| formula | functional | remark | result |
|---|---|---|---|
| TiO(001)/In4Sn3O12(001) interface | r2SCAN+rVV10 | this method failed a lab check: work of separation | interface separation energy 3.41 J/m2 |
| Ga0.875In0.125N/Ga0.4375Al0.5625N heterojunction on a (0001) GaN substrate | HSE06 + spin-orbit coupling | - | Ec(Al0.5625Ga0.4375N) - Ec(In0.125Ga0.875N) 1.013 eV; calculated bandgap of Ga0.875In0.125N 2.746 eV; calculated bandgap of Ga0.4375Al0.5625N 4.217 eV |